DFT results

According to r2SCAN, CaAg2O4 in I41/a has a ρ_calc of 5.99 g/cm3 and an atomisation energy per atom of 3.85 eV per atom.
According to HSE06+D3, Cs₆Mg₅As₄S₂ in Ibam has a theoretical Eg (direct) of 2.44 eV, a theoretical fundamental gap including spin–orbit effects of 2.32 eV, a ρ_calc of 4.20 g/cm3 and an energy relative to competing phases of 15 meV per atom.
According to r2SCAN+rVV10, Ca₂V₂O₇ in P1̄ has a bulk elastic modulus of 75 GPa.
According to r2SCAN+rVV10, ZrTiMoO₇ in P2₁/c has a shear modulus of elasticity of 40 GPa and a modulus of elasticity of 104 GPa.
At the r2SCAN+rVV10 level, Al₃IrTe₆(202̄1) surface in P3̄1c shows a surface formation energy of 0.40 J/m².
According to r2SCAN, Nb₁₁Mo₆ReO₄₈(010) surface in P1 has a surface formation energy of 0.52 J/m².
At the the study of adsorption in HSE06+D4 (starting from r2SCAN's structures) level, MgGa₂SiP₄(110) surface in Pmn2₁ shows a HSE06+D4 adsorption energy of hydrogen of 0.58 eV.
According to r2SCAN, chalcopyrite BeSnAs₂ has a theoretical Eg (direct) of 1.21 eV.
According to r2SCAN, Cs₂SrTi₂O₆ in I4/mmm has a formation energy of -2.90 eV per atom.
According to r2SCAN, ErPt5Al2 in I4/mmm has a ρ_calc of 15.93 g/cm3, an energy relative to competing phases of -47 meV per atom and an electronic DOS g(EF) of 0.18 per eV per atom.
According to r2SCAN, CuSiB₆ in Cmce has a formation energy of 0.02 eV per atom.
At the r2SCAN level, Ta₄Mo₃C₈ in I4/mmm shows a shear modulus of elasticity of 197 GPa and a modulus of elasticity of 486 GPa.
At the r2SCAN+rVV10 level, Rb₂InAlS₄ in C2 shows a ρ_calc of 3.11 g/cm3, an energy relative to competing phases of 71 meV per atom and an atomisation energy per atom of 3.83 eV per atom.
At the r2SCAN+rVV10 level, the (101) surface of ZnBe4Se4S in P21 shows a surface formation energy of 0.63 J/m².
According to optB86b-vdW, PbCdBr₄ in I4₁/a has a theoretical Eg (direct) of 3.10 eV.
At the r2SCAN+rVV10 level, La₂TiTe₄Se in Pnma shows a volume of 28.2 A^3/atom.
According to r2SCAN+rVV10, Hg₂GaBi in I4̄2d has a volume of 25.2 A^3/atom.
According to r2SCAN+rVV10, the (100) surface of Ba2In2Se5 in Pna21 has a surface formation energy of 0.48 J/m².
According to LDA, LaSbTe in P4/nmm has a bulk elastic modulus of 65 GPa.
At the r2SCAN+rVV10 level, Bi₄As₃Se in Pm shows a shear modulus of elasticity of 17 GPa and a modulus of elasticity of 45 GPa.
According to r2SCAN, Ga₃AlO₆ in P1̄ has a formation energy of -2.39 eV per atom.
According to r2SCAN, CaNb₂O₄ in Pbcn has a total magnetic moment per atom of 0.00 μ_B/atom.
At the r2SCAN+rVV10 level, AcI3 in P-6 shows a shear modulus of elasticity of 8 GPa and a modulus of elasticity of 20 GPa.
At the r2SCAN+rVV10 level, In₂Se₂S in R3̄m shows a volume of 24.5 A^3/atom.